Q: What does HSE12s give for the (100) facet of tetragonal sodium chromate (Na2CrO4) (I-42m) (8.3 Å film)?
A: The electron affinity (EA) is 3.73 eV.

Task: estimate the HSE result for the (010) facet of monoclinic indium aluminum arsenide (InAl2As3) (Cc) (12.3 Å film).
Answer: electron affinity (EA) 3.88 eV